First-principles data

Compound; Symmetry; Method; Result
Cs₃Hg₂Br₇; Cmmm, #65; DFT-HSE06; "calculated least direct gap 1.68 eV; calculated band gap with spin-orbit coupling 0.66 eV; calculated least direct gap with spin-orbit coupling 1.55 eV"
CaGa2Se4; Cccm; DFT-HSE06; "calculated least direct gap 2.86 eV; calculated band gap with spin-orbit coupling 2.65 eV"